Computed values

r²SCAN gives ordered Ta0.75Nb0.25W [Pmmm] (remark: metallic, and in good metals electrons carry most of the heat) a B/G of 3.44, a longitudinal wave velocity of 4.54 km s⁻¹, a transverse wave speed cT of 2.08 km s⁻¹, a Debye velocity of 2.34 km s⁻¹, a Debye temperature of 272 K and a minimum lattice thermal conductivity of 0.74 W/(m·K).

r²SCAN gives Ca2Pt2Zn [Immm] (remark: metallic, and in good metals electrons carry most of the heat) a B/G of 2.34, a longitudinal wave velocity of 4.01 km s⁻¹, a transverse wave speed cT of 2.09 km s⁻¹, a Debye velocity of 2.34 km s⁻¹, a Debye temperature of 253 K and a minimum lattice thermal conductivity of 0.60 W/(m·K).